Computed values

At the DFT-r2SCAN level, BaCuIrO6 [C2] shows an electron mass (at 3° from a) of 5.2 m_e, an electron mass (along b) of 7.5 m_e and an electron mass (at 3° from the normal to the ab plane) of 10 m_e.
At the r2SCAN+rVV10 level, triclinic C<sub>13</sub>H<sub>12</sub>Cl<sub>2</sub>N<sub>4</sub>OS [#2] shows an electron mass (at 10° from a) of 3.9 m_e, an electron mass (at 21° from [01−1]) of 17 m_e and an electron mass (at 14° from [011]) of 31 m_e.
According to r2SCAN+rVV10, monoclinic C<sub>10</sub>H<sub>9</sub>BrClNO<sub>2</sub> [#4] has an electron mass (along a) of 2.0 m_e and an electron mass (along b) of 4.8 m_e.
According to r2SCAN+U+rVV10, trigonal Cl8 Fr3 Mn2 Na1 [#164] has an electron mass (in the ab plane) of 0.46 m_e and an electron mass (along c) of 0.50 m_e.
According to DFT-r2SCAN, trigonal Mn1 Se5 Zn4 [#156] has an electron mass (in the ab plane) of 0.16 m_e and an electron mass (along c) of 0.23 m_e.
According to r2SCAN+rVV10, triclinic C<sub>11</sub>H<sub>9</sub>FN<sub>2</sub>O<sub>3</sub> [#2] has an electron mass (at 3° from a) of 4.4 m_e and an electron mass (at 4° from the normal to the ac plane) of 6.6 m_e.
At the DFT-r2SCAN level, orthorhombic B1 Ba1 O4 Sb1 [#62] shows an electron mass (along c) of 0.72 m_e, an electron mass (along b) of 0.86 m_e and an electron mass (along a) of 1.9 m_e.
At the r2SCAN+U level, CoRh2TiO6 [R3] shows an electron mass (in the ab plane) of 2.3 m_e and an electron mass (along c) of 2.9 m_e.
According to r2SCAN+U+rVV10, Cs3LiCo2Br8 [P-3m1] has an electron mass (along c) of 9.0 m_e.
According to r2SCAN+U, orthorhombic Ag1 Co1 O4 Rb2 [#38] has an electron mass (along a) of 0.44 m_e, an electron mass (along c) of 5.1 m_e and an electron mass (along b) of 5.8 m_e.
At the r2SCAN+rVV10 level, tetragonal Cd1 Cl2 I2 Rb2 [#139] shows an electron mass (in the ab plane) of 0.44 m_e and an electron mass (along c) of 0.59 m_e.
At the r2SCAN+rVV10 level, orthorhombic Ba2 Se1 Te1 [#59] shows an electron mass (along b) of 0.36 m_e, an electron mass (along a) of 0.42 m_e and an electron mass (along c) of 0.46 m_e.
At the r2SCAN+U level, olivine-type MgMnGeO<sub>4</sub> shows an electron mass (along c) of 0.36 m_e, an electron mass (along b) of 0.40 m_e and an electron mass (along a) of 0.41 m_e.
According to r2SCAN+rVV10, triclinic SrB<sub>2</sub>O(OH)<sub>6</sub>·2H<sub>2</sub>O [#2] has an electron mass (at 8° from [11−1]) of 0.53 m_e, an electron mass (at 11° from [101]) of 0.56 m_e and an electron mass (at 19° from [1−1−1]) of 0.58 m_e.
At the DFT-r2SCAN level, monoclinic Hf1 Na2 Se3 [#12] shows an electron mass (at 13° from [101]) of 0.56 m_e, an electron mass (along b) of 0.78 m_e and an electron mass (at 10° from [10−1]) of 1.2 m_e.
At the r2SCAN+U+rVV10 level, monoclinic Co1 I6 Ti1 [#12] shows an electron mass (normal to the ab plane) of 2.2 m_e, an electron mass (along a) of 15 m_e and an electron mass (along b) of 15 m_e.
At the r2SCAN+rVV10 level, Sr5CaBr12 [C2/m] shows an electron mass (along a) of 0.35 m_e, an electron mass (along b) of 0.35 m_e and an electron mass (normal to the ab plane) of 0.40 m_e.
At the DFT-r2SCAN level, ternary skutterudite Rh2Ge3S3 [R-3] shows an electron mass (in the ab plane) of 1.5 m_e and an electron mass (along c) of 1.3 m_e.
At the DFT-r2SCAN level, orthorhombic Na1 Pd1 Se3 U1 [#63] shows an electron mass (along a) of 1.1 m_e, an electron mass (along c) of 3.1 m_e and an electron mass (along b) of 7.1 m_e.
At the r2SCAN+U level, MgNiO2 [I41/amd] shows an electron mass (in the ab plane) of 1.6 m_e and an electron mass (along c) of 14 m_e.
At the r2SCAN+U level, monoclinic O7 P2 V1 [#4] shows an electron mass (at 4° from a) of 1.7 m_e, an electron mass (along b) of 23 m_e and an electron mass (at 4° from the normal to the ab plane) of 34 m_e.
According to DFT-r2SCAN, rhombohedral Al1 F6 Na2 Tl1 [#146] has an electron mass (in the ab plane) of 1.0 m_e and an electron mass (along c) of 0.78 m_e.
According to r2SCAN+U, orthorhombic Bi1 Cr1 O4 [#65] has an electron mass (along a) of 0.43 m_e, an electron mass (along b) of 0.58 m_e and an electron mass (along c) of 0.75 m_e.
According to r2SCAN+U+rVV10, CsCdVBr6 [C2] has an electron mass (along b) of 12 m_e and an electron mass (at 12° from the normal to the bc plane) of 20 m_e.
According to r2SCAN+rVV10, Ba2Sr2Bi2O [I4/mmm] has an electron mass (in the ab plane) of 0.15 m_e and an electron mass (along c) of 1.0 m_e.
According to DFT-r2SCAN, rhombohedral calcium metagermanate (CaGeO<sub>3</sub>) [#148] has an electron mass (in the ab plane) of 0.40 m_e and an electron mass (along c) of 0.55 m_e.
At the r2SCAN+rVV10 level, rhombohedral Bi3 Ce1 S8 Tl3 [#166] shows an electron mass (in the ab plane) of 20 m_e and an electron mass (along c) of 31 m_e.
According to DFT-r2SCAN, orthorhombic Al1 Cr1 Mg1 S4 [#74] has an electron mass (along a) of 0.61 m_e, an electron mass (along b) of 0.73 m_e and an electron mass (along c) of 1.8 m_e.
According to DFT-r2SCAN, rhombohedral F6 In1 Sc1 Tl2 [#148] has an electron mass (in the ab plane) of 0.91 m_e and an electron mass (along c) of 0.47 m_e.
According to DFT-r2SCAN, triclinic Ba1 Cr1 N4 Pu1 [#2] has an electron mass (at 14° from [1−10]) of 4.0 m_e and an electron mass (at 13° from [110]) of 14 m_e.
At the r2SCAN+rVV10 level, monoclinic ditellurium bromide (Te<sub>2</sub>Br) [#8] shows an electron mass (along b) of 0.44 m_e, an electron mass (at 14° from the normal to the ab plane) of 0.93 m_e and an electron mass (at 14° from a) of 8.7 m_e.
At the DFT-r2SCAN level, orthorhombic Pd2 Sc1 Sn2 Ta1 [#31] shows an electron mass (along c) of 0.52 m_e, an electron mass (along a) of 0.79 m_e and an electron mass (along b) of 1.2 m_e.